Simulation summary

| Formula | Space group | Theory | Effective mass of electrons [mₑ] |
|---|---|---|---|
| AsAuGe | No. 160 | LDA | 0.16 |
| K2S4ZnZr | No. 10 | LDA | 0.44 |